compound, symmetry, case, theory, remark, result
amorphous indium gallium oxide with an atomic In:Ga ratio of 3:1, -, "O atom (neighbours Ga at 1.92 Å (which has 4 O), In at 2.07 Å (5 O), In at 2.24 Å (6 O)), sample 3, generated by quenching, no defect introduced", r2SCAN ΔSCF, not checked against measurements; a learned potential made the glass, core-level O 1s binding-energy shift (relative to its element's mean in the defect-free film) 0.41 eV
Al₃Sc, Pm3̄m, manganese-for-aluminum substitution, r2SCAN, not checked against measurements, "formation energy relative to that of Mn's most stable site (extreme Al-rich limit, where a native defect costs no energy) 1.21 eV; formation energy relative to that of Mn's most stable site (extreme Sc-rich limit, where a native defect costs no energy) 0.00 eV; formation energy relative to that of Mn's most stable site (chemical potentials midway between their two extremes) 0.00 eV"
"SiH(NMe2)3 adsorbed on bare θ-TaN(0001), ending in Ta", -, "undissociated, 1.12 molecules/nm²", vdW-DF2, "the same calculation in r2SCAN+rVV10 missed its lab check; the surface is metastable, as it has a lower form; at best metastable, as a reacted form is lower in r2SCAN+rVV10", adsorption energy (negative if bound) -0.83 eV
"W (110), bare", -, "reaction WCl5 → WCl4* + Cl* at a full inhibitor layer of acetylacetone (enol) (bound by Hacac → C5H7O2* + ½ H2; 2.7 per nm²), simulation cell cross-section 1.48 nm²", rev-vdW-DF2//r2SCAN+rVV10, not checked against measurements; the top may be a constrained point on the way into the layer, transition-state energy (relative to the separated reactants) 0.42 eV
bare (0001)-oriented ruthenium surface, -, "ordered monolayer of the alkyne C14H26 (R-C≡CH → RCC* + ½ H2, R = dodecyl), coverage 5.29 molecules nm⁻², 1 per surface cell", optB88-vdW on rev-vdW-DF2 geometries, not checked against measurements; noisy by about 0.05 eV, work function of the uncoated surface 5.31 eV
amorphous indium zinc oxide with an atomic In:Zn ratio of 1:3, -, "Zn atom (neighbours O at 1.95, 1.98 and 2.04 Å; nearest metal Zn at 2.81 Å; 1.84 Å from the defect) with the most spin in its sphere at an O vacancy (charge +1; the missing O was bonded to 2 In and 2 Zn; nearest metals Zn at 1.8 Å, In at 2.1 Å, Zn at 2.2 Å, In at 2.9 Å and Zn at 3.0 Å)", LAK on r2SCAN geometries, a learned potential made the glass; it may ionize in a larger cell; this form is never the stable one in HSE06, net s spin on the atom (in its PAW sphere) 0.070 electrons; net p spin on the atom (in its PAW sphere) 0.055 electrons; net d spin on the atom (in its PAW sphere) -0.005 electrons
an isolated pair of neutral Cd and W atoms, -, "lowest electronic state found, spin-unrestricted", scalar-relativistic PBE0, unlike r2SCAN's, net number of unpaired spins (1.1 Å apart) 2
Si₀.₅Ge₀.₅(100)-2×1 with one H saturating the dangling bond of each dimer atom, -, "etch step H(g) → H (on the site's neighbour Si), with none of the surface's bonds parted (the first reaction of H• near the Si-Si back bond of (*Si)2SiH2; once the site has reacted with 1 H2), at a site with one Si that starts bonded to Si at 2.35, Si at 2.36, Si at 2.39 and Ge at 2.41 Å, 1.22 nm² cell", HSE06-D3(BJ)//r2SCAN+rVV10, "its k-points omit Γ, so the gap may be too wide; one random arrangement of the alloy", "theoretical gap of the thin slab with its surface states (before the step) 2.15 eV; highest occupied level of the slab (before the step, relative to vacuum) -5.28 eV; lowest unoccupied level of the slab (before the step, relative to vacuum) -3.13 eV; theoretical gap of the thin slab with its surface states (with the products adsorbed) 0.81 eV"
aqueous oxidation of the Si-As bond of SiH2(OH)-AsH2 (a cluster model of arsenic-doped silicon) by HO2⁻, -, "explicit solvation by 3 extra waters, 1 molar etchant, oxidation in more than one elementary step", LC-ωPBE-D3(BJ)/SMD//B3LYP-D4, this method missed its lab check, "Gibbs energy of the reactant complex relative to the separated reactants (25 °C) -12.3 kJ/mol; Gibbs energy of the first transition state relative to the separated reactants (Si-O forms, 25 °C) 26.6 kJ/mol; Gibbs energy of the intermediate relative to the separated reactants (adduct, 25 °C) 1.6 kJ/mol; Gibbs energy of the second transition state relative to the separated reactants (As-O forms, Si-As breaks, O-O breaks and H transfer, 25 °C) 46.7 kJ/mol; Gibbs energy of the product complex relative to the separated reactants (25 °C) -377.0 kJ/mol"
F on O's site in a stack of amorphous SiO₂ between TaN(001) electrodes with 4.0 more O per nm², -, "at interface 1, 2.5 Å away from the last atomic plane of the electrode, bonded to 1×Si and 1×Ta, 8.0×10¹³ cm⁻²", PBEsol, one site in one model; not checked against measurements, formation energy at the electrode's Fermi level (against F2 molecules and O2 molecules) 0.29 eV
baddeleyite (ZrO₂), -, "tellurium-for-oxygen substitution, 4-fold Zr-coordinated O site, mean distance 2.21 Å, total magnetic moment 1 μB for q = +5 and 0 μB for q = +4, metastable configuration for q = +4", HSE06, it has rearranged away from the named sites; one charge is never the lowest (negative U); an unsure charge correction; such values missed their lab check, "relaxation energy (charge +5, from the geometry of charge +4) 0.89 eV; Huang Rhys factor (charge +5, from the geometry of charge +4) 30; effective phonon energy (charge +5, along the +5/+4 configuration coordinate) 23 meV; relaxation energy (charge +4, from the geometry of charge +5) 0.91 eV; Huang Rhys factor (charge +4, from the geometry of charge +5) 30; effective phonon energy (charge +4, along the +5/+4 configuration coordinate) 24 meV"
bare Cu(111), -, "reaction [C2H5O]* + Hf(NEtMe)4 → NEtMe* + [C2H5O]Hf(NEtMe)3 (Hf(NEtMe)4 = tetrakis(ethylmethylamido)hafnium) at a full inhibitor layer of ethanol (bound by EtOH → C2H5O* + ½ H2; 4.7 per nm²), 1.48 nm² cell, gas at 10 Pa", transition-state theory on optB88-vdW//r2SCAN+rVV10, "not checked against measurements; a surface atom is drawn up, over an unknown barrier; from a constrained structure, not a true saddle; with estimated vibrations", "log10 of the net rate per site in s⁻¹, ignoring competing reactions (150 °C) -5.7; log10 of the net rate per site in s⁻¹, ignoring competing reactions (250 °C) -4.3; log10 of the net rate per site in s⁻¹, ignoring competing reactions (350 °C) -3.8"
HCl on Al-terminated θ-CuAl₂(001), -, -, detailed balance with unit sticking on r2SCAN+rVV10//rev-vdW-DF2, "the same calculation in rev-vdW-DF2 missed its lab check on binding energies; some starts fell apart, so it may be short-lived", log10 of the desorption rate constant in s⁻¹ (200 °C) 12.0; log10 of the desorption rate constant in s⁻¹ (300 °C) 12.3; log10 of the desorption rate constant in s⁻¹ (400 °C) 12.5
isolated neutral Al–Ge diatomic system, -, best candidate found for the electronic ground state, scalar-relativistic r2SCAN, -, highest occupied orbital energy (1.8 Å apart) -4.85 eV; highest occupied orbital energy (2 Å apart) -4.74 eV; highest occupied orbital energy (2.2 Å apart) -4.90 eV
Al(C₂H₅)Cl* fragmentation step giving AlCl* + C₂H₅* on a RhAl(110) slab with an Al/Rh mixed termination, -, -, harmonic transition-state theory on r2SCAN+rVV10//rev-vdW-DF2, the same calculation in rev-vdW-DF2 missed its lab check on barriers, "log10 of the forward rate constant in s⁻¹ (200 °C) 8.0; log10 of the forward rate constant in s⁻¹ (300 °C) 8.7; log10 of the forward rate constant in s⁻¹ (400 °C) 9.2; log10 of the backward rate constant in s⁻¹ (300 °C, per site at unit coverages) 9.1"
gaseous TaI3, -, name: tantalum triiodide, ωB97M-V//ωB97X-D3(BJ), "not checked against measurements; probably a little low, as the bonds to iodine come out too short", anion vertical detachment energy 2.12 eV